First-principles data

Task: estimate the r2SCAN meta-GGA result for the (110) face of NiGaSn (space group F$\bar{4}$3m, no. 216) (spin-restricted).
Answer: vacuum work function 4.6 eV

Task: estimate the r2SCAN meta-GGA result for Ti$_2$Si (space group I4/mmm, no. 139).
Answer: degree of current spin polarization (negative when minority-spin dominated) 0.00 %, smallest principal plasma frequency 3.15 eV, largest plasma energy ħω_p along any direction 3.38 eV, ρλ product 18.9 10⁻¹⁶ Ω m², best-axis ρλ product 18.3 10⁻¹⁶ Ω m² and ρ × λ (worst-case axis) 19.3 10⁻¹⁶ Ω m²